Calculated properties

bare iridium(111) versus amorphous SiO<sub>2</sub>, OH coverage 4.1 nm⁻², initial uptake of tricarbonyl(trimethylenemethane)ruthenium with no inhibitor, precursor pressure of 10 Pa / transition-state theory on optB88-vdW//r2SCAN+rVV10 (no better than guessing on published processes) (remark: r2SCAN+rVV10 missed its lab check on sticking probabilities; first steps on ideal surfaces, not a film's selectivity; one patch of a glass that a learned potential made; the limits are for a further step that takes 1 s or no time; the reference surface relaxed to a lower form; the slab has a lower form; this approach missed its lab check on selectivity; uptake on Ir(111) may be too high) / lower limit of log10 of the uptake-rate ratio Ir(111)/SiO<sub>2</sub> at 250 °C 4.7 / lower limit of log10 of the uptake-rate ratio Ir(111)/SiO<sub>2</sub> at 350 °C 4.8 / upper estimate of log10 of the uptake rate on Ir(111) relative to SiO<sub>2</sub> at 250 °C 6.9 / upper estimate of log10 of the uptake rate on Ir(111) relative to SiO<sub>2</sub> at 350 °C 8.7